- TaS2, sheet, two layers, turned 180°, S over S: PBE+D3(BJ) density of electronic states g(E) within roughly 0.2 eV on either side of the Fermi level 0.486 states/eV per atom, interlayer binding energy of the bilayer 0.384 J/m²